Simulation summary

A neutral Pd vacancy (site 3 of 4) in tetragonal Pd9Ag2Sn (P4/mmm, #123) (24-atom cell, from the pure elements) was studied in SevenNet-l3i5 (machine-learned potential), where its formation energy equals 1.18 eV.
Within PET-OMAD-S (machine-learned potential), monoclinic Cd3HgMg4S2Se6 (Cm, #8) is found to have a bulk modulus of 50 GPa.
Within PET-OMat-S (machine-learned potential), a neutral La-on-Au antisite in LaAuIn5 (P4/mmm) (28-atom cell, from the pure elements) is found to have a formation energy of 2.14 eV.
Within GW (G0W0@PBE), monoclinic Na2Li2HfO4 (C2/m, #12) is found to have a theoretical width of the largest electronic gap close to EF of 5.042 eV and a theoretical E_gap (HOMO-LUMO) of 5.042 eV.